DFT results

SnCl4 (tin(IV) chloride) (P2/c)
functional: DFT (PBE)
remark: doubtful
hole conductivity effective mass (directional harmonic mean): 1.928 m_0

zinc-blende InSb (F-43m)
functional: DFT (PBEsol)
lattice constant a: 6.520 Å
density: 5.668 g/cm³
mean nearest-neighbor separation: 2.823 Å
expt.: a = 6.46 Å (zincblende, single crystal, 300 K), density = 5.789 g/cm³ (zinc blende)

HfGeSi2O8 (P3m1)
functional: revTPSS
remark: doubtful: it includes the strain energy of another functional's geometry
formation energy per atom: -2.59 eV/atom

H2TeO4 (metatelluric acid) (P2_12_12_1), -0.75% biaxial strain in the (001) plane
functional: r²SCAN+D3(BJ)
calculated minimum direct band gap: 2.388 eV

Sb2Se3 (antimony triselenide), two-dimensional crystal
functional: RPBE
EA: 4.20 eV

CuRu (P4/mmm)
functional: MACE-MPA-0 (machine-learned potential)
G_VRH: 60.40 GPa
Young's modulus E in the Hill approximation: 164.9 GPa
elastic stiffness constant C11: 285.9 GPa
elastic stiffness constant C12: 207.3 GPa
elastic stiffness constant C13: 163.8 GPa
elastic stiffness constant C33: 228.3 GPa

Al4CuPd (P4/mmm)
functional: PET-OMat-S (machine-learned potential)
V/N: 17.0 A^3/atom

Sn2NiAg5 (Pmm2), -1% uniaxial strain along [100]
functional: DFT-LDA
remark: doubtful
ΔE vs. the undeformed cell: 0.555 meV/atom

Zr2CoNaF11 (C2/m), +2% uniaxial strain along [010], other dimensions held
functional: DFT (PBEsol)
mean nearest-neighbor separation: 2.039 Å
distance from fluorine to the closest atom in its first coordination shell: 1.944 Å
longest F–neighbour distance in the first coordination sphere: 2.517 Å

SiO2 (silicon dioxide) (Cc), +3% uniaxial strain along [010]
functional: DFT (PBE)
ΔE vs. the undeformed cell: 1.289 meV/atom
axial stress under uniaxial loading (tensile positive): 0.948 GPa

Zr2S3Se (P3m1)
functional: LDA (VWN)
hole conductivity effective mass (directional harmonic mean): 0.286 m_0

CoFeB2 (Amm2)
functional: revPBE
calculated bandgap energy: 0.00 eV